First-principles data

silicon-rich amorphous SiN:H containing 13 at.% hydrogen (modeled as Si₅₂N₅₆H₁₆), reaction Si-N + H2O → Si-OH + H-N of one molecule with one Si-N bond, at one 1.73 Å bond picked as typical, with the attacked Si bonded to 1 H, 2 N and 1 Si, and the leaving N to 3 Si at angles of 108° and 127° to the bond by r2SCAN on r2SCAN+rVV10 geometries (remark: barely checked against measurements; the glass is a bond-switching model; probably about 0.2 eV too low, to judge by coupled cluster on molecules; the attacked bond doesn't fully break) → E(TS) − E(free molecule) − E(empty glass) 1.53 eV
gas-phase ion-pair formation e⁻ + Ti(C5Me5)(OMe)2 → Ti(OMe)2⁺ + C5Me5⁻ + e⁻ by r2SCAN-D4//ωB97X-D3(BJ) (remark: not checked against measurements) → thermochemical reaction threshold ΔE(0 K) 8.96 eV